At the DFT-r2SCAN level, Heusler Co$_2$MnSb [Fm$\bar{3}$m] shows a depth of absorption at 30.4 nm by TDDFT of 19.6 nm, a depth of absorption at 58.4 nm by TDDFT of 13.6 nm, a reflectance at 30.4 nm by TDDFT of 0.43 % and a reflectance at 58.4 nm by TDDFT of 10.7 %.

According to DFT-r2SCAN, Cu$_3$Mg$_2$O$_6$Sb [R$\bar{3}$c] has a depth of absorption at 30.4 nm by TDDFT of 19.2 nm, a depth of absorption at 58.4 nm by TDDFT of 9.1 nm, a reflectance at 30.4 nm by TDDFT of 0.64 %, a reflectance at 58.4 nm by TDDFT of 9 % and a depth of absorption at 30.4 nm over that at 58.4 nm of 2.11.

At the DFT-r2SCAN level, β-uranium disilicide [P6/mmm] shows a depth of absorption at 30.4 nm by TDDFT of 21.0 nm, a depth of absorption at 58.4 nm by TDDFT of 22.2 nm, a reflectance at 30.4 nm by TDDFT of 0.94 % and a reflectance at 58.4 nm by TDDFT of 4.17 %.

At the DFT-r2SCAN level, KFe2S3 [Cmcm] shows a depth of absorption at 30.4 nm by TDDFT of 60.2 nm, a depth of absorption at 58.4 nm by TDDFT of 13.7 nm, a reflectance at 30.4 nm by TDDFT of 0.33 % and a reflectance at 58.4 nm by TDDFT of 5.8 %.

At the DFT-r2SCAN level, Ca$_3$GdTe$_4$ [Pmmm] shows a depth of absorption at 30.4 nm by TDDFT of 24.2 nm, a depth of absorption at 58.4 nm by TDDFT of 66.8 nm, a reflectance at 30.4 nm by TDDFT of 0.64 % and a reflectance at 58.4 nm by TDDFT of 0.77 %.

According to DFT-r2SCAN, tau-MnAl [P4/mmm] has a depth of absorption at 30.4 nm by TDDFT of 43.1 nm, a depth of absorption at 58.4 nm by TDDFT of 21.7 nm, a reflectance at 30.4 nm by TDDFT of 0.19 % and a reflectance at 58.4 nm by TDDFT of 7 %.

At the DFT-r2SCAN level, Al$_6$B$_3$H$_3$Mg$_2$NaO$_{31}$Si$_6$V [Cm] shows a depth of absorption at 30.4 nm by TDDFT of 21.6 nm, a depth of absorption at 58.4 nm by TDDFT of 6.1 nm, a reflectance at 30.4 nm by TDDFT of 0.74 % and a reflectance at 58.4 nm by TDDFT of 16.2 %.

According to DFT-r2SCAN, B2 AlGd has a depth of absorption at 30.4 nm by TDDFT of 24.3 nm, a depth of absorption at 58.4 nm by TDDFT of 37.1 nm, a reflectance at 30.4 nm by TDDFT of 0.77 % and a reflectance at 58.4 nm by TDDFT of 0.40 %.

According to DFT-r2SCAN, rutile-type iron(II) fluoride has a depth of absorption at 30.4 nm by TDDFT of 13.7 nm, a depth of absorption at 58.4 nm by TDDFT of 9.3 nm, a reflectance at 30.4 nm by TDDFT of 0.87 % and a reflectance at 58.4 nm by TDDFT of 5.7 %.

At the DFT-r2SCAN level, spinel Lu$_2$MgS$_4$ shows a depth of absorption at 30.4 nm by TDDFT of 25.4 nm, a depth of absorption at 58.4 nm by TDDFT of 23.5 nm, a reflectance at 30.4 nm by TDDFT of 0.42 % and a reflectance at 58.4 nm by TDDFT of 6.6 %.

At the DFT-r2SCAN level, TmIrSn [P-62m] shows a depth of absorption at 30.4 nm by TDDFT of 11.3 nm, a depth of absorption at 58.4 nm by TDDFT of 18.2 nm, a reflectance at 30.4 nm by TDDFT of 1.82 % and a reflectance at 58.4 nm by TDDFT of 3.32 %.

According to DFT-r2SCAN, Ag$_3$AsMo$_3$O$_{13}$ [P$\bar{1}$] has a depth of absorption at 30.4 nm by TDDFT of 15.2 nm, a depth of absorption at 58.4 nm by TDDFT of 9.6 nm, a reflectance at 30.4 nm by TDDFT of 0.73 % and a reflectance at 58.4 nm by TDDFT of 5.7 %.

According to DFT-r2SCAN, Ti2CuAl5 [Pbam] has a depth of absorption at 30.4 nm by TDDFT of 26.6 nm, a depth of absorption at 58.4 nm by TDDFT of 55.4 nm, a reflectance at 30.4 nm by TDDFT of 0.27 % and a reflectance at 58.4 nm by TDDFT of 4.55 %.

At the DFT-r2SCAN level, Cs$_2$Se$_4$Si [C2/m] shows a depth of absorption at 30.4 nm by TDDFT of 172.0 nm, a depth of absorption at 58.4 nm by TDDFT of 16.6 nm, a reflectance at 30.4 nm by TDDFT of 0.21 % and a reflectance at 58.4 nm by TDDFT of 7.2 %.

According to DFT-r2SCAN, scandium hexaboride (ScB$_6$) [Pm$\bar{3}$m] has a depth of absorption at 30.4 nm by TDDFT of 12.6 nm, a depth of absorption at 58.4 nm by TDDFT of 11.6 nm, a reflectance at 30.4 nm by TDDFT of 3.43 % and a reflectance at 58.4 nm by TDDFT of 14.4 %.

At the DFT-r2SCAN level, EuIr2Si2 [I4/mmm] shows a depth of absorption at 30.4 nm by TDDFT of 19.2 nm, a depth of absorption at 58.4 nm by TDDFT of 10.4 nm, a reflectance at 30.4 nm by TDDFT of 1.37 % and a reflectance at 58.4 nm by TDDFT of 10.6 %.